PBE gives tetragonal ordered Cd0.8Hg0.2Se [No. 82] an average volume per atom of 30.5 A^3/atom.